Simulation summary

Formula & Space group & Theory & Magnetic moment [Bohr magnetons per atom] \\
\hline
KS$_3$Ta & Pnma, #62 & r2SCAN & 0.0 \\